compound & system & theory & remark & maximum coverage before sites run out or added molecules gain over 0.5 eV less than the first [molecules per nm²] \\
\hline
methylated a-SiO2 slab modeling SiOCH, bearing 2.8 Si-CH3 groups and 1.4 OH groups per nm² & inhibitor layer of (dimethylamino)trimethylsilane (bound by SiMe3(NMe2) + H* → SiC3H9* + C2H7N), slab cell with a surface area of 1.45 nm² & rev-vdW-DF2//r2SCAN+rVV10 & r2SCAN+rVV10 missed its lab check on layers' densities and losses; another form might fill its gaps; one patch of a glass that a learned potential made; the slab may have a lower form & 0.7 \\